Calculated properties

crystal, symmetry, system, functional, surface formation energy [J/m2]
La-Ga compound La5Ga2, No. 72, "(010) slab, slab thickness = 15.0 Å", MACE-MPA-0 (machine-learned potential), 0.77